an isolated pair of neutral Sb and Xe atoms, lowest electronic state found, classical scattering by the repulsive part of the potential, by centre-of-mass energy / scalar-relativistic CCSD(T) (remark: not checked against measurements) / cross section for momentum transfer at an energy of 100 eV 6.23 Å² / cross section for momentum transfer at an energy of 300 eV 3.87 Å²
4H-SiC, N dopant on a C site complexed with the C vacancy (NC–VC), 4H polytype, charge +1, on the C site with 4 Si at 1.89 Å and the C site with 4 Si at 1.88 to 1.90 Å, atom: Si with 2 C at 1.86 to 1.97 Å and 1 N at 1.90 Å, 1.8 Å from the defect / HSE06 ΔSCF on r2SCAN geometries (remark: such values missed their lab check; the frozen core may make Si's shifts 10 to 20% too large) / Si 2p XPS chemical shift vs. the equivalent site in the defect-free crystal 0.57 eV / Si 2p core-level binding energy shift relative to the average over Si sites in the perfect crystal 0.55 eV
gas-phase electron-impact dissociative ionization e + Hf(NH2)3 → Hf(NH2)2⁺ + NH2 + 2e / ωB97M-V//ωB97X-D3(BJ) (remark: not checked against measurements) / thermochemical onset at 0 K 10.61 eV
(Al, V)-codoped t-ZrO2 (P42/nmc) with dopants on 9.38% and 9.38% of cation sites, respectively, zero external stress, random alloy modelled by one Zr26Al3V3O64 SQS / r2SCAN+rVV10 (remark: this method missed its lab check; the tetragonal cell is distorted, and is tetragonal only on average; the cell is held, and may deform if free; linear only in small fields) / average clamped static dielectric constant 37.7 / lowest principal static dielectric constant at constant strain 19.5 / intermediate principal low-frequency dielectric constant at constant strain, ionic plus electronic 41.1 / highest principal static relative permittivity at constant strain 52.4
the gas-phase dissociative ionization e⁻ + GaMe2(CH2Ph) → GaMe(CH2Ph) + CH3⁺ + 2 e⁻ / ωB97M-V//ωB97X-D3(BJ) (remark: not checked against measurements) / thermochemical onset at 0 K 12.93 eV
a-In–Ga–Zn–O with cation ratio In:Ga:Zn = 1:1:4, O atom (bonded to 1 Ga and 3 Zn; 2.89 Å from the defect) at interstitial H (charge -1; as H on metal; nearest metals Ga at 1.5 Å, In at 2.3 Å, Zn at 2.5 Å, Zn at 2.5 Å and Zn at 3.1 Å) / DFT-r2SCAN (remark: not checked against measurements; a learned potential made the glass; usually not the lowest form at this charge; includes a lasting rearrangement of the glass; without the cell's charged background, about 0.2 eV higher per unit of positive charge; with the core hole its sign may differ) / initial-state oxygen 1s core-electron binding energy minus its mean value in the film without defects 0.22 eV / O 1s binding energy shift in the initial-state approximation, relative to the same atom without the defect 0.21 eV
atomic F adsorbed on bare θ-TaN(0001), ending in Ta, θ = 1.12 nm⁻² / rev-vdW-DF2 (remark: the same calculation in r2SCAN+rVV10 missed its lab check; the surface is metastable, as it has a lower form) / electronic adsorption energy ΔE_ads, exothermic negative -6.07 eV / adsorption energy referenced to half a gas-phase F2 molecule -4.89 eV
regular Hf–O bond near the interface between amorphous In2O3 and amorphous HfO2 on top of it, 2.0 Å into the amorphous HfO2 from interface 1, total charge 0, reaction: Hf-O + H2 → Hf-H + H-O / RPBE (remark: one path at one site in one model; an end point may not be fully relaxed; not checked against measurements) / initial-state energy on the reaction path, measured from the bare neutral site and isolated H2 0.96 eV / relative energy of the transition state (zero: separated neutral site and H2 gas molecule) 2.58 eV